{"compound": "CoAl2", "space_group": "P4/mmm, tetragonal", "system": "neutral Vac_Al defect, 24-atom supercell, Al-rich conditions", "method": "BEEF-vdW", "formation enthalpy [eV]": 2.09}
{"compound": "ordered Ga0.125Al0.875N", "space_group": "Fmm2, orthorhombic", "system": "neutral Ga_Al defect (site 3 of 4), relative to the pure elements, supercell of 64 atoms", "method": "PBEsol+D3(BJ)", "remark": "doubtful: it includes the strain energy of another functional's geometry", "formation enthalpy [eV]": 2.21}
{"compound": "SrRuCoO6", "space_group": "P312", "system": "neutral F interstitial, 27-atom cell, from the pure elements", "method": "PBEsol", "formation enthalpy [eV]": -0.56}
{"compound": "Zr3TiO8", "space_group": "I-42m", "system": "neutral O vacancy (3-fold site), 24-atom cell, from the pure elements", "method": "SevenNet-0 (machine-learned potential)", "formation enthalpy [eV]": 5.77}